Calculated properties

1. orthorhombic YSmS<sub>2</sub>I<sub>2</sub> (Pmm2): r2SCAN+rVV10 shifted to the HSE06 gap refractive index for 589 nm light polarised parallel to the a-axis 2.34, b-axis refractive index at 589 nm 2.26, refractive index along the c axis at 589 nm 2.23
2. ReOF3 (P42/mnm): r2SCAN+rVV10 n(Re 5d) per atom summed over filled states 4.2, occupied Re 5d band center relative to the Fermi level -5.60 eV, n(O 2p) per atom summed over filled states 4.7, occupied O 2p band center relative to the Fermi level -5.49 eV, n(F 2p) per atom summed over filled states 5.4, occupied F 2p band center relative to the Fermi level -5.39 eV